rev-vdW-DF2 gives Ti(OiPr)4 adsorbed on Ru(0001), with a full layer of H in fcc hollows (coverage 0.63 per nm², intact) (remark: not checked against measurements) an adsorption energy (negative if bound) of -1.01 eV.
rev-vdW-DF2 gives CH2CHNCH2 adsorbed on Si-terminated NiSi2(111) (remark: this method missed its lab check) an adsorption energy E_ads (negative = bound) of -1.94 eV and a formation energy E_f with respect to gaseous CH4, NH3 and H2 of 3.08 eV.